Q: What does BLYP give for Sn3CuAgCo7 [Imm2]?
A: The magnetic moment is 0.70 μB per atom.